At the PET-MAD-S 1.6 (machine-learned potential) level, Cs6ZnSnS6 in Cm (ε_biax = +1.2% in the (100) plane) shows an atomic volume of 37 Å^3/atom.
At the MACE-MPA-0 (machine-learned potential) level, PdAuSn8 in C222 (uniaxial strain ∥ [010]: +3%) shows an atomic volume of 26 Å^3/atom.